Simulation summary

crystal & space group & case & method & remark & result \\
\hline
silicon & Fd$\bar{3}$m & arsenic replacing silicon at the Shockley partial of 90° character, Burgers vector 1/6⟨112⟩, line along ⟨110⟩, glide plane (111), core structure: glide set, with the single-period reconstruction, one defect per 15.4 Å of line & dielectric-dependent r2SCAN hybrid on r2SCAN geometries & the same calculation in r2SCAN missed its lab check & binding energy to the dislocation in charge state +1 (positive = attractive) 0.15 eV \\
bare hexagonal La2O3(0001) & - & C atom (bonded to 3 H and Si; one of 2 alike) of intact adsorbed SiMe2(NMe2)2, coverage 0.83 per nm² & r2SCAN ΔSCF on r2SCAN+rVV10 geometries & not checked against measurements; a little less sure, as it converged slowly & change in C 1s binding energy from that of C bonded to one Si and 3 H in bis(dimethylamino)dimethylsilane vapour -1.41 eV; relaxation part of the C 1s BE shift with respect to C bonded to 3 H and one Si in gas-phase BDMADMS -1.06 eV \\
aqueous oxidation of the Si-Si bond of SiF-Si across the dimer of a nine-atom cage cut from Si(100) and capped with H (a cluster model of silicon) by HO2⁻ & - & stepwise oxidation mechanism, 3 additional explicit waters, etchant concentration 1 mol/L & r2SCAN-D4/SMD//B3LYP-D4 & this method missed its lab check; the change with temperature is unreliable; rough, as its top isn't a saddle & log10 of the reaction rate per bond in 1/s from the Eyring equation at 80 °C with 1 M etchant 7.5 \\
amorphous In-Ga-Zn oxide (In:Ga:Zn = 1:4:1) & - & O atom (neighbours Ga at 1.87 Å (which has 5 O), Ga at 1.90 Å (4 O), Ga at 1.90 Å (3 O); 2.95 Å from the defect) at an O vacancy with one H 2.3 Å away (charge 0; as H on metal; the missing O was bonded to 1 In and 2 Ga; the metals nearest to the vacant site are Ga at 1.7 Å, Ga at 2.0 Å, In at 2.2 Å, Zn at 3.1 Å and Ga at 3.2 Å) & LAK on r2SCAN geometries & not checked against measurements; a learned potential made the glass; this form is never the stable one in HSE06 & contact hyperfine parameter for O-17 -68.2 MHz; ¹⁷O hyperfine principal value (smallest in magnitude) -59.3 MHz; intermediate-magnitude ¹⁷O A-tensor principal component -59.4 MHz; largest-magnitude principal value of the ¹⁷O hyperfine tensor -85.8 MHz \\
tungsten disilicide & I4/mmm & freestanding 1.14-nm-thick (110)-oriented thin film, slab of 5 atomic layers, ordered O adlayer (5.6 atoms/nm²) on the top surface, 300 K, transport along [1$\bar{1}$$\bar{1}$] & PBEsol + non-self-consistent spin-orbit coupling on rescaled r2SCAN geometries & not checked against measurements & ballistic conductance divided by width (G$_{b}$/W) 5.13 G₀/nm; ballistic conductance per unit cross-sectional area 0.350 ×10¹⁵ S/m²; ballistic conductance per area normalized to the bulk value 2.14; conductivity relative to bulk at the same constant relaxation time 0.846; G$_{bal}$/G$_{bal}$,clean along the same crystal direction 0.871 \\
Pt & Fm-3m & Cu on Pt's site at the 1/2⟨110⟩ 60° dislocation, Burgers vector 1/2⟨110⟩, line along ⟨110⟩, glide plane (111), one defect per 8.3 Å of line & RPBE on PBEsol geometries & the same calculation in r2SCAN missed its lab check in other metals & binding energy to the dislocation (positive = attractive) 0.02 eV \\
InGaZnO$_{4}$ in the amorphous state & - & reaction Ga-O + CH3OH → Ga-OCH3 + H-O of one molecule with one Ga-O bond, single site picked for low TS energy, d(Ga–O) = 1.91 Å, attacked Ga coordination 5 O, leaving O coordination 2 Ga + 1 In, angles to the bond at that O = 104°, 105° & r2SCAN on r2SCAN+rVV10 geometries & not checked against measurements; a learned potential made the glass; other bonds change too; the search is unsure in glasses with a metal & E(pre-reaction complex) − E(empty glass) − E(free molecule) 0.92 eV \\
Σ7(321)[$\bar{1}$11] symmetric tilt GB of CsCl-type RuAl with Ti replacing Ru & - & solute concentration per unit boundary area: 3.0 nm⁻² & r2SCAN & the solute changed the boundary's structure & minimum Ti-Ru distance 2.36 Å; minimum Ti-Al distance 2.63 Å; titanium solute charge by Bader partitioning 1.23 e; expansion normal to the boundary relative to the clean boundary 0.11 Å \\
Sc+Mo co-substituted HfO$_{2}$ with the tetragonal P42/nmc structure (cation-site fractions: 6.25% Sc, 3.12% Mo) & - & zero pressure, one Hf$_{29}$Sc$_{2}$MoO$_{64}$ SQS & HSE06 on r2SCAN+rVV10 geometries & the same calculation in r2SCAN+rVV10 missed its lab check & relative energy (polar Pca2_1 phase = 0) 51.9 meV per formula unit \\
aqueous reaction of water with the SiGe model cluster Si(GeH$_{3}$)(OH)$_{2}$-GeH$_{3}$ that breaks the Si–Ge bond & - & cluster-continuum, 1 added explicit waters, pure H2O, direct pathway without adduct intermediate & PBE0-D3(BJ)/SMD//B3LYP-D4 & this method missed its lab check; ωB97M-V's barriers for Ge and SiGe are far above those from measured etch rates & Gibbs energy of activation at 25 °C taken as the largest increase from the reactants or any preceding minimum 89.1 kJ mol⁻¹; log₁₀(k$_{TST}$/s⁻¹) per bond (pure H₂O, 25 °C) -2.8 \\
amorphous indium gallium zinc oxide with an atomic ratio of In:Ga:Zn = 2:3:1 & - & Ga atom (bonded to 4 O; 3.66 Å from the defect) at an O vacancy with one H 2.1 Å away (charge -1; as H on metal; the missing O was bonded to 1 In and 2 Ga; the metals nearest to the vacant site are Ga at 1.6 Å, Ga at 1.6 Å, In at 2.3 Å, Ga at 3.5 Å and Ga at 3.8 Å) & LAK on r2SCAN geometries & such values missed their lab check; a learned potential made the glass; metals trap two of the electrons, and in HSE06 such forms are almost never as stable as charge +1 & C_Q (e²qQ/h) of ⁷¹Ga 16.2 MHz \\
Rh(acac)(cod) adsorbed on Rh(111) precovered with 5.1 O per nm² & - & 1.57 nm² cell, acac: acetylacetonate, cod: 1,5-cyclooctadiene & rev-vdW-DF2 & - & largest Rh-C bond length inside the adsorbate 2.19 Å \\
thermal ALD of Ni onto the Ni(111) surface, NiCp(NO) pulse, then O$_{2}$ pulse, then H$_{2}$ pulse & - & doses: 10 Pa for 2 s then 100 Pa for 10 s then 100 Pa for 10 s, with 5 s purges & a mean-field microkinetic model on rev-vdW-DF2 (worse than guessing on published processes) & this model missed its lab check; may miss an oxide, with no Hubbard U; the model has no sink for the precursor's carbon, so any that stays limits growth; no growth of Ni, with solid C favoured; that may be false, as this functional puts deposition too far uphill & net Ni loading per cycle at T = 100 °C 0.00 atoms/nm² \\
amorphous SiOCN with 11 at.% H (Si$_{40}$O$_{40}$N$_{18}$C$_{10}$H$_{14}$ model) & - & reaction Si-O + H2S → Si-SH + H-O of one molecule with one Si-O bond, attack on one representative Si center with 2 O, 1 N and 1 C neighbors, breaking its 1.61 Å bond to the O that bridges 2 Si at 152° & r2SCAN+rVV10 & the glass is a bond-switching model; the attacked bond doesn't fully break & zero-point vibrational energy (ZPVE) correction to the saddle-point energy relative to the free molecule and the gas-free glass 0.11 eV; reaction-energy zero-point correction ΔZPE (free gas and pristine glass as reference) 0.15 eV \\
near-interface Zn_Al in an a-Al$_{2}$O$_{3}$/a-In$_{3}$GaZn$_{2}$O$_{8}$ stack & - & 2.3 Å from interface 2 in a-Al$_{2}$O$_{3}$, coordinated by 4 O & HSE06 & one site in one model; the glass itself may hold the carrier; this method missed its lab check; includes rebonding & Franck–Condon (vertical) transition level from charge 0 to -1, above E$_{v}$ of a-In$_{3}$GaZn$_{2}$O$_{8}$ 2.05 eV; reorganization energy in the final charge state, q = 0 → -1 1.41 eV; ΔQ (0/-1) 3.8 amu^½ Å \\
gaseous AsMe2(NHtBu) & - & name: (tert-butylamino)dimethylarsine & binary-encounter-Bethe (BEB) theory on Hartree-Fock orbitals with an ωB97M-V threshold & not checked against measurements & electron-impact ionisation rate coefficient for Maxwellian electrons at kT = 2 eV 7.1e-16 m³/s; electron-impact ionisation rate coefficient for Maxwellian electrons at kT = 3 eV 5e-15 m³/s; electron-impact ionisation rate coefficient for Maxwellian electrons at kT = 5 eV 3.1e-14 m³/s; electron-impact ionisation rate coefficient for Maxwellian electrons at kT = 10 eV 1.6e-13 m³/s \\
gaseous W(CO)4(py) & - & name: tetracarbonyl(pyridine)tungsten & binary-encounter-Bethe (BEB) theory on G0W0 levels//ωB97X-D3(BJ) & not checked against measurements & electron-impact ionisation rate coefficient for Maxwellian electrons at kT = 2 eV 2.1e-15 m³/s; electron-impact ionisation rate coefficient for Maxwellian electrons at kT = 3 eV 1.1e-14 m³/s; electron-impact ionisation rate coefficient for Maxwellian electrons at kT = 5 eV 5.2e-14 m³/s; electron-impact ionisation rate coefficient for Maxwellian electrons at kT = 10 eV 2.3e-13 m³/s \\
amorphous indium gallium zinc oxide with an atomic ratio of In:Ga:Zn = 1:1:2 & - & In atom (bonded to 5 O and 1 H; to 6 O without the defect; 2.40 Å from the defect) at an O vacancy holding one H (charge +1; as H on metal; the missing O was bonded to 2 In and 2 Zn; nearest metals Zn at 1.7 Å, In at 2.2 Å, In at 2.5 Å, Zn at 2.7 Å and Ga at 3.2 Å) & r2SCAN & such values missed their lab check, which had only other elements; a learned potential made the glass & ¹¹⁵In quadrupole coupling C_Q (eQV_zz/h) 159 MHz; electric-field-gradient (EFG) asymmetry η 0.47 \\
clean c-TaN(100) with a distorted structure & - & C atom (bonded to 3 H and C; one of 4 alike) of intact adsorbed Zr(NEtMe)4, adsorbate coverage of 0.65 per nm² & r2SCAN on r2SCAN+rVV10 geometries & the thin slab distorts; the surface is metastable, as it has a lower form & ground-state partial charge on C from Bader analysis 0.06 e; spread of the C 1s initial-state shifts across like atoms (highest minus lowest) 0.24 eV \\
a Si dangling bond (backed by three Si) with added O near the interface of nitrided SiO2 on Si(001) & - & 1.4 Å into the Si from interface 1 & HSE06 & one site in one model; the passivant also bonds to other atoms & net magnetic moment (spin only) in charge state -1 0.00 μ_B; shortest interatomic distance from the O atom to a bonded neighbour, Si, charge state -1 1.639 Å; intrinsic atomic orbital charge, O atom, q = -1 -0.90 e \\
MoO2Cl2 adsorbed on InP(100)-(2×2), ending in P dimers with one H each & - & coverage 0.72 per nm², intact & r2SCAN+rVV10 & not checked against measurements & adsorption energy, defined as E(adsorbate/surface) − E(surface) − E(free adsorbate) -1.12 eV \\
the aqueous cleavage of the Zr-O bond of ZrF3-OZr(OH)3 (a cluster model of ZrO2) by H3PO4 & - & 3 further explicit waters, etchant at 1 mol/L, a path on which the metal first binds the new group & ωB97M-V/C-PCM//B3LYP-D4 & this method missed its lab check; the metal has fewer neighbors than in many solids, so may react far more easily than its film; the metal may hold too few waters; ωB97M-V's barriers on metals are below measured ones; forms with a further bridge, which can be much lower, were left out & Gibbs energy of activation at 25 °C taken as the largest increase from the reactants or any preceding minimum 55.5 kJ mol⁻¹; log10 of the reaction rate per bond in 1/s from the Eyring equation at 25 °C with 1 M etchant 3.1 \\
4H-SiC(000$\bar{1}$):H (1 ML, one H per top C atom) & - & etch step (*Si)3CH + Cl(g) → (*Si)3C• + HCl(g) (Cl• taking H), surface unit cell of 0.98 nm² & HSE06-D3(BJ)//r2SCAN+rVV10 & not checked against measurements; on the hexagonally stacked one of this polytype's two terraces; without the halogen atom's spin-orbit coupling & ΔE$_{r}$ from isolated reactants to desorbed products -0.10 eV \\
aq. H$_{2}$O$_{2}$ oxidation of In(OH)$_{2}$(H$_{2}$O)-AsH$_{2}$ (In-As bond, InAs cluster model) & - & 1 extra explicit H2O, etchant concentration 1 mol/L, multi-step oxidative route & ωB97M-V/SMD//B3LYP-D4 & this method missed its lab check; probably too high, as this functional overestimates saddles with a long O-O bond; includes the metal's uptake of water; the metal may hold too few waters & Gibbs free energy of the 1st TS referenced to reactants at infinite separation, As–O forming and O–O cleaving, T = 25 °C 118.7 kJ mol⁻¹ \\
S added to a Ga dangling bond backed by two As and one O, near the interface between Al$_{2}$O$_{3}$ and the cation-terminated (001) face of In$_{0.5}$Ga$_{0.5}$As & - & interface 1 (cation-terminated upper (001) face of In$_{0.5}$Ga$_{0.5}$As under Al$_{2}$O$_{3}$), 0.4 Å into In$_{0.5}$Ga$_{0.5}$As & r2SCAN & one site in one model; shallow levels aren't counted; a lower structure may be missing; the passivant also bonds to other atoms & charge state with minimum formation energy at the In$_{0.5}$Ga$_{0.5}$As VBM 1 e; q(E$_{F}$ = E$_{CBM}$), In$_{0.5}$Ga$_{0.5}$As -1 e \\
reaction SiH3CH3* → SiH2CH3* + H* on Si-terminated CoSi2(111) precovered with 2.7 Me-amd per nm² & - & 1.49 nm² cell, Me-amd: N,N'-dimethylacetamidinate & RPBE//rev-vdW-DF2 & not checked against measurements; the layer rearranges into a lower form than its reference; an adsorbed state may be short-lived; the layer has a lower arrangement that the search missed & reaction energy at infinite separation of the adsorbed species -0.33 eV \\
elementary step Si(CH₃)₂* → SiCH₃* + CH₃* over Al/Cu-terminated η2-CuAl(001) with lattice axes ordered b < c < a & - & - & RPBE//rev-vdW-DF2 & not checked against measurements & reaction energy at infinite separation of the adsorbed species -0.38 eV \\
O3 adsorbed on Co(0001), with a full layer of H in fcc hollows & - & coverage 1.19 per nm², reacted: split into O2H (with H from the surface, on Co) and O (on Co), 1 O-O bond opened & vdW-DF2 & not checked against measurements; other products may be lower & reactive adsorption energy from the gas (negative if exothermic) -3.85 eV \\
gaseous GeMe2(tBu) & - & name: (tert-butyl)dimethylgermanium & CCSD(T)//ωB97X-D3(BJ) & not checked against measurements & IP_vert 7.10 eV; adiabatic ionization energy 6.19 eV; vertical electron affinity 0.70 eV; electron affinity (adiabatic) 1.37 eV; vertical detachment energy (VDE) of the anion 1.87 eV \\
(001)-(2×1) surface of Ge, clean away from the reaction site & - & reaction BCl2* → BCl* + Cl* (decomposition of an adsorbed fragment; the group's Cl moves to a surface Ge atom that is three or more bonds from its site, and its B atom bonds to a surface Ge atom that is bonded to its site) at neighbouring atoms of two dimers in one row (Ge-BCl2 and Ge-Cl), surface cell area 2.56 nm² & HSE06-D3(BJ)//r2SCAN+rVV10 & not checked against measurements; other bonds change too & Δ$_{r}$E 0.30 eV \\
wurtzite aluminum nitride & P6$_{3}$mc & Li at the Al position, total magnetization (μB): 2 for q = 0, 1 for q = -1 & r2SCAN & the carrier changes its orbital on the way; from an extrapolated curve; such barriers missed their lab check, and real ones can be far lower & classical barrier to hole trapping by the defect in charge state -1, from configuration-coordinate curves 0.02 eV \\
β-gallium oxide & C2/m & vanadium at the Ga position, charge 0, spin 1, on the Ga site with 6 O at a mean 2.00 Å, about Cs symmetry, nucleus: Ga with 6 O at 1.94 to 2.08 Å, 3.11 Å from the atom with the most spin, mean of 2 alike & DD-PBE0 on HSE06 geometries & - & ⁶⁹Ga nuclear quadrupole coupling eQV_zz/h 11.0 MHz; net unpaired spin inside the atomic Voronoi polyhedron 0.002 electrons \\